When the reaction cyclo[CH(O)CHCH2CH2CHCH]* → cyclo[CH(O)CHCH2CHCHCH]* + H* on Rh(211) is calculated with RPBE//rev-vdW-DF2 (remark: not checked against measurements), the reaction energy (each species adsorbed separately) is -0.41 eV.
When C interstitial at the coincidence-site-lattice interface between B20 CoSi(001) and Ti-terminated TiN(111) (areal solute density 1/1.15 nm⁻², commensurate 6:15 surface cells, θ = 0°, ε(TiN) = 1.5%, -2.4%) is calculated with GGA-PBEsol (remark: the same calculation in r2SCAN missed its lab check; an idealized interface, with no sites tried inside the TiN; the interface was relaxed in a higher electronic state; the conductor would break within itself first), the Rice-Wang change in the work of separation per solute atom (negative if embrittling) (solute on the TiN fracture surface) is -0.14 eV.
We ran r2SCAN with HSE06 band edges + a polaron self-interaction correction on Y on Si's site in alpha-quartz SiO2 in P3221 (in the growth that favours it most, with chemical potentials relative to the elements of -8.58 eV for Y and -6.86 eV for Si) (remark: not converged with the cell's size; not checked against measurements) and found that its formation energy with Fermi level at valence band top (charge 0) is 3.68 eV.
We ran r2SCAN ΔSCF on r2SCAN+rVV10 geometries on a surface Si atom (bonded to 3 Si, and to As of the adsorbate; 0.5 Å below the adsorbate-free surface's top heavy atom) beside intact adsorbed AsH3 on adsorbate-free Si(100) with buckled Si-Si dimers in a p(2×2) arrangement (θ = 0.85 nm⁻²) (remark: its lab check passed, but had no case like this; at best metastable, as a reacted form is lower) and found that its core-level Si 2p3/2 binding energy (from the vacuum level of the adsorbate-free surface, calibrated to one measured line) is 104.88 eV, its core-level Si 2p3/2 binding-energy shift (relative to the substrate's own line) is 0.63 eV, its initial-state part of the Si 2p3/2 shift (relative to the substrate's own line) is 0.55 eV and its final-state (screening) part of the Si 2p3/2 shift (relative to the substrate's own line) is 0.08 eV.
We ran HSE06 on r2SCAN+rVV10 geometries on Ca-doped wurtzite ZnO with Ca on 8.33% of cation sites ((0001) epitaxial film, +2% biaxial strain, alloy modeled by one Zn44Ca4O48 SQS) (remark: this method missed its lab check) and found that its calculated band gap (counting any defect levels) is 2.79 eV.
We ran r2SCAN+rVV10 on Mo(CO)6 adsorbed on a full inhibitor layer of methanesulfonic acid (bound by MeSO3H + OH* → CH3SO3* + H2O; 3.6 per nm²) on amorphous Al2O3 film surface with an areal OH density of 7.2/nm² (1.11 nm² surface unit cell) (remark: one patch of a glass that a learned potential made; the slab has a lower form) and found that its shortest distance from the molecule's O to an inhibitor's H is 2.32 Å, its height of the precursor's Mo above the undisturbed layer's top heavy atom is 1.2 Å and its net Bader charge of the adsorbed molecule is -0.01 e.
We ran ωB97M-V/SMD//B3LYP-D4 on the aqueous cleavage of the Si-O bond of Si(C3H7)(OH)2-OSiH3 (a cluster model of a low-k film or a silane's monolayer) by OH⁻ (with 3 extra explicit water molecules and 1 M etchant, via an associative route) (remark: this method missed its lab check) and found that its electronic energy of the reactant complex relative to the separated reactants is -81.3 kJ/mol, its electronic energy of the first transition state relative to the separated reactants (Si-O forms) is -29.1 kJ/mol, its electronic energy of the intermediate relative to the separated reactants (adduct) is -57.2 kJ/mol, its electronic energy of the second transition state relative to the separated reactants (Si-O breaks) is -46.7 kJ/mol and its electronic energy of the product complex relative to the separated reactants is -86.1 kJ/mol.
When the reaction GaCH3(g) + NH2* → NH(GaH(CH3))* (insertion in a surface bond) at a surface Ga atom on H/GaN(0001), with the reaction site excluded from the H coverage (θ_H = 0.75 ML, neighbouring Ga site occupied by H, cell area 1.05 nm²) is calculated with RPBE//r2SCAN+rVV10 (remark: not checked against measurements; a higher saddle may lie on the way; the surface rearranged as it relaxed), the activation barrier (from the adsorbed state) is 2.35 eV, the transition-state energy (relative to the separated reactants) is 0.26 eV and the reverse barrier is 1.47 eV.
We ran harmonic transition-state theory on rev-vdW-DF2 on the reaction Ru(cymene)(tmm)* → Ru(cyclo[C(CH(CH3)2)CHCHC(CH2)CHCH])(tmm)* + H* on Ru(0001) precovered with 5.0 H per nm² (1.59 nm² cell, cymene: p-cymene, tmm: trimethylenemethane) (remark: this method missed its lab check on clean surfaces' barriers; the search may have missed a lower arrangement of the layer; any barrier to entering the layer is left out; may be too fast, as any rise to the separated fragments isn't counted) and found that its log10 of the reaction probability per collision from the gas (300 °C, if the layer doesn't block it) is 0.0.
When HF2⁻-mediated Si–N bond breaking in the Si(NH2)2F-NHSiH3 cluster model of silicon nitride in water (with 3 extra explicit water molecules and 1 M etchant, via an associative route) is calculated with ωB97M-V/C-PCM//B3LYP-D4 (remark: this method missed its lab check; the change with temperature is unreliable; probably overstates the barrier, as another protonated group would leave first; another path, with a much lower barrier, may be taken instead; ωB97M-V's Si-N barriers are far below those from measured etch rates), the log10 of the Eyring rate per bond in s⁻¹ (80 °C, 1 mol/L of etchant) is 3.5.
When Sn on the Hf site (Sn_Hf) in CdI2-type hafnium disulphide is calculated with r2SCAN+rVV10, the Bader charge of the Sn atom (defect charge 0) is 1.73 e, the Bader charge of the Sn atom (defect charge -1) is 1.52 e and the Bader charge of the Sn atom (defect charge -2) is 1.37 e.
We ran r2SCAN+rVV10 on NH3/r-TiO2(110) (clean) (adsorbed as the whole molecule, 0.87 per square nanometre) and found that its deformation energy of the surface is 0.24 eV, its deformation energy of the adsorbate is 0.01 eV, its interaction energy of the deformed adsorbate and surface is -1.67 eV, its nonlocal dispersion term of the adsorption energy is -0.17 eV, its zero-point energy change on adsorption is 0.12 eV and its highest harmonic wavenumber of the adsorbate is 3575 cm-1.
When a single CH4 molecule on freestanding ML h-BN with one O-substituted nanopore (central N + 3 nearest neighbors removed, 6 edge atoms replaced) is calculated with transition-state theory on HSE06-D3(BJ) on r2SCAN+rVV10 geometries (remark: not checked against measurements; rough, by a factor of ten or more; no tunnelling), the log10 of the rate of crossing the barrier through the sheet in s⁻¹ (per opening, from the gas at 1 bar, 25 °C) is -30.7 and the log10 of the rate of crossing the barrier through the sheet in s⁻¹ (per opening, from the gas at 1 bar, 400 °C) is -10.7.
We ran r2SCAN+rVV10 on the ligand transfer F* + SiHCl(CH3)2 → Cl* + SiHF(CH3)2, which hands Cl to a top Zr atom (originally bonded to 5 F and 3 O) on fluorinated monoclinic ZrO2(-111), with 18.0 F per nm² (1.33 nm² cell) (remark: the ligand ends on another atom; the starting site has a lower form; the surface is metastable, as it has a lower form) and found that its Cl-Zr distance in the product between the atoms that were meant to bond is 4.32 Å.
We ran HSE06 on r2SCAN geometries on an O atom (bonded to 3 In and 1 Zn; 3.88 Å from the defect) at an O vacancy (charge +2; the missing O was bonded to 1 Ga and 3 Zn; nearest metals Ga at 1.8 Å, Zn at 2.0 Å, Zn at 2.2 Å, Zn at 2.7 Å and In at 3.6 Å) in a-In–Ga–Zn–O with cation ratio In:Ga:Zn = 2:1:2 (remark: such values missed their lab check; a learned potential made the glass) and found that its quadrupole coupling C_Q of ¹⁷O is 2.17 MHz.
When cuprostibite (dicopper antimonide) (relaxed using the r2SCAN functional) is calculated with HSE, the mean Fermi velocity is 11.9 ×10⁵ m/s.
We ran r²SCAN on Ga2O3 in C2/m (β-gallia-type structure, axes b < c < a, β = 104°, in compression along [100], other stresses relaxed) and found that its volume change (at 0.8% compressive strain) is -0.3 %, its volume change (at 2% compressive strain) is -0.8 %, its volume change (at 4% compressive strain) is -1.6 %, its volume change (at 6% compressive strain) is -2.5 %, its volume change (at 8% compressive strain) is -3.5 % and its volume change (at 8.8% compressive strain) is -4.0 %.
We ran DD-RSH-CAM on P on the Zn site (P_Zn) in ZnSe (zinc(II) selenide) (remark: a charge may not be stable) and found that its lowest stable charge is -2 e.
We ran HISS on a Si dangling bond (backed by three C) with added SH near the interface of SiO2 on the polar faces of 4H-SiC (0.8 Å into the 4H-SiC from interface 1, the Si face, (0001), of 4H-SiC against SiO2) (remark: one site in one model; the site was built around H, so may be tight; a lower structure may be missing; the passivant also bonds to other atoms; not checked against measurements) and found that its binding energy (positive if bound) relative to a free SH radical (charge 0 before and after) is 1.71 eV, its binding energy (positive if bound) relative to a free SH radical (Fermi level at mid-gap of 4H-SiC) is 1.56 eV and its binding energy (positive if bound) relative to a free SH radical (Fermi level at the CBM of 4H-SiC) is 1.58 eV.
When a Ga atom (bonded to 4 O; 2.57 Å from the defect) at an O vacancy holding one H (charge -1; as H on metal; the missing O was bonded to 1 In and 2 Ga; nearest metals Ga at 1.6 Å, In at 2.3 Å, Ga at 2.6 Å, Zn at 3.5 Å and Ga at 3.5 Å) in amorphous InGaZnO4 of low density (5.53 g/cm³) is calculated with r²SCAN (remark: such values missed their lab check; a learned potential made the glass; metals trap two of the electrons, and in HSE06 such forms are almost never as stable as charge +1; includes a lasting rearrangement of the glass; the sign means little, as η is near 1), the quadrupole coupling C_Q of ⁷¹Ga is -17.1 MHz and the field-gradient asymmetry η is 0.98.
When an In atom (with a share of the trapped electrons; neighbours O at 2.12, 2.14, 2.27 and 2.38 Å; nearest metal Zn at 2.61 Å; 5.52 Å from the defect) at interstitial H (charge -1; as a hydroxyl; nearest metals In at 2.3 Å, Zn at 2.4 Å, Zn at 2.6 Å, In at 2.7 Å and Zn at 2.7 Å) in amorphous indium-zinc oxide (1:3 In:Zn) is calculated with r2SCAN ΔSCF (remark: not checked against measurements; a learned potential made the glass; it may ionize in a larger cell; metals trap two of the electrons, and in HSE06 such forms are almost never as stable as charge +1; without the cell's charged background, about 0.2 eV higher per unit of positive charge), the core-level In 3d binding-energy shift (relative to its element's mean in the defect-free film) is -0.81 eV.
When the gas-phase dissociative electron attachment e⁻ + MoO2(Me-amd) → MoO2 + Me-amd⁻ (Me-amd: N,N'-dimethylacetamidinato) is calculated with r2SCAN-D4//ωB97X-D3(BJ) (remark: not checked against measurements), the thermochemical threshold energy at 0 K is 3.32 eV.
When dissociative ionization of gaseous GaOBr into GaO + Br⁺ + 2 e⁻ by electron impact is calculated with ωB97M-V//ωB97X-D3(BJ) (remark: not checked against measurements), the thermochemical threshold energy at 0 K is 14.70 eV.
When wurtzite Zn0.67Mg0.33O with Hf on 2.08% of the cation sites and compensating vacancies on 2.08% of the cation sites (stress-free, one quasi-random Zn30Mg16HfO48 cell, single domain) is calculated with r²SCAN (remark: the same calculation in r2SCAN+rVV10 missed its lab check), the piezoelectric constant d33 is 25.9 pm/V, the piezoelectric constant d31 is -10.2 pm/V, the piezoelectric constant d15 is -9.0 pm/V and the piezoelectric constant d33,f of a clamped film (along c) is 11.90 pm/V.